Calculated properties

Q: What does DFT (r2SCAN) give for interstitial Si in 4H-SiC in P63mc (4H polytype, charge -2, C1 symmetry, local vibrational mode: the 2nd highest of 4 found about its light atoms, mostly of atoms other than the defect's Si) (remark: further local modes may be missing; may lie within the host's longitudinal optical band)?
A: The isotopic shift Δν in the harmonic approximation (³⁰Si relative to ²⁸Si at the Si atom of the defect) is -1.5 1/cm.

Task: estimate the DFT (r2SCAN) result for a defect pair of a Hf-for-In substitution and an O self-interstitial (Hf$_{\mathrm{In}}$–O$_{\mathrm{i}}$) in ZnGaInO$_{4}$ in P2/m (Ga and Zn ordered in rows, charge +1, C1 but nearly Cs symmetry, local vibrational mode: the only one, mainly a stretch of O-O) (remark: its lab check passed, but had no case like this).
Answer: ν$_{harm}$(¹⁸O) − ν$_{harm}$(¹⁶O) for isotopic substitution of the defect O -25.8 1/cm and isotopic shift in harmonic frequency on substituting ¹⁸O for ¹⁶O at a site 1.45 Å from the defect's O -29.1 1/cm

Task: estimate the DFT (r2SCAN) result for a defect pair of a C-for-Al substitution and a vacancy on the O sublattice (C$_{\mathrm{Al}}$–V$_{\mathrm{O}}$) in corundum (Al$_{2}$O$_{3}$) (charge +1, C1 symmetry, local vibrational mode: the highest of 2, mainly a stretch of O-C) (remark: its lab check passed, but had no case like this).
Answer: harmonic isotopic shift Δν relative to ¹²C on ¹³C labeling of the defect's C atom -26.8 1/cm and change in harmonic vibrational frequency on ¹⁸O labelling of one ¹⁶O lying 1.33 Å from the C of the defect -19.7 1/cm

Task: estimate the DFT (r2SCAN) result for a defect pair of a C-for-Si substitution and Cu in an interstitial position (C$_{\mathrm{Si}}$–Cu$_{\mathrm{i}}$) in alpha-quartz SiO$_{2}$ in P3$_{2}$21 (charge +1, C2 symmetry, local vibrational mode: the 4th highest of 4, in a phonon gap) (remark: its lab check passed, but had no case like this; the structure may be metastable in r2SCAN).
Answer: harmonic isotopic shift Δν relative to ¹²C on ¹³C labeling of the defect's C atom -17.3 1/cm

Q: What does DFT (r2SCAN) give for a defect pair of Sn at a substitutional site and N in an interstitial position (Sn$_{\mathrm{Si}}$–N$_{\mathrm{i}}$) in Si (charge +1, Cs symmetry, local vibrational mode: the highest of 3) (remark: the structure may be metastable in r2SCAN)?
A: The Δω$_{harm}$ (¹⁴N → ¹⁵N at the defect N) is -24.8 1/cm and the Δω$_{harm}$ (²⁸Si→³⁰Si, one Si at 1.71 Å from defect N) is -3.5 1/cm.

Task: estimate the DFT (r2SCAN) result for N on O's site in wurtzite ZnO in P63mc (charge -1, C3v symmetry, local vibrational mode: the 2nd highest of 3, mainly a stretch of Zn-N) (remark: its lab check passed, but had no case like this).
Answer: Δω$_{harm}$ (¹⁴N → ¹⁵N at the defect N) -16.9 1/cm

Q: What does DFT (r2SCAN) give for a defect pair of a N-for-O substitution and H in an interstitial position (N$_{\mathrm{O}}$–H$_{\mathrm{i}}$) in monoclinic ZrO$_{2}$ (charge 0, at a 3-fold site of O, C1 symmetry, local vibrational mode: the highest of 2, mainly a stretch of N-H)?
A: The H→D isotope shift of the defect's harmonic vibrational frequency is -917.7 1/cm, the harmonic isotopic frequency ratio ω_H/ω$_{D}$ (D substituted for the H atom of the defect) is 1.372 and the Δω$_{harm}$ (¹⁴N → ¹⁵N at the defect N) is -6.8 1/cm.

Q: What does DFT (r2SCAN) give for a defect pair of a B-for-Ga substitution and a F-for-N substitution (B$_{\mathrm{Ga}}$–F$_{\mathrm{N}}$) in GaN (charge 0, C3v symmetry, local vibrational mode: the highest of 5)?
A: The Δω$_{harm}$ (¹¹B→¹⁰B at defect B) is 35.8 1/cm.

Q: What does DFT (r2SCAN) give for Ca on Hf's site next to interstitial H in monoclinic HfO2 in P21/c (charge -1, C1 symmetry, local vibrational mode: the highest of 3, mainly a stretch of O-H) (remark: rough, as the stretch pulls hard on its neighbours)?
A: The H→D isotope shift of the defect's harmonic vibrational frequency is -857.7 1/cm, the harmonic isotopic frequency ratio ω_H/ω$_{D}$ (D substituted for the H atom of the defect) is 1.371 and the change in harmonic vibrational frequency on ¹⁸O labelling of one ¹⁶O lying 0.99 Å from the H of the defect is -10.9 1/cm.

Q: What does DFT (r2SCAN) give for a defect pair of a vacancy on the O sublattice and H in an interstitial position (V$_{\mathrm{O}}$–H$_{\mathrm{i}}$) in ordered Hf$_{0.5}$Zr$_{0.5}$O$_{2}$ in Pc (polar orthorhombic phase, Hf and Zr in alternate (001) planes, charge -2, at a 3-fold site of O, C1 symmetry, local vibrational mode: the 2nd highest of 2)?
A: The H→D isotope shift of the defect's harmonic vibrational frequency is -331.6 1/cm and the harmonic isotopic frequency ratio ω_H/ω$_{D}$ (D substituted for the H atom of the defect) is 1.399.

Task: estimate the DFT (r2SCAN) result for a defect pair of a Hf-for-Si substitution and a Mg-for-Si substitution (Hf$_{\mathrm{Si}}$–Mg$_{\mathrm{Si}}$) in beta-Si$_{3}$N$_{4}$ (charge 0, C1 symmetry, local vibrational mode: the 2nd highest of 4, mostly of atoms other than the defect's Mg) (remark: may lie within the host's longitudinal optical band).
Answer: harmonic ¹⁴N → ¹⁵N isotope shift for an N atom 1.92 Å from the defect Mg atom -17.5 1/cm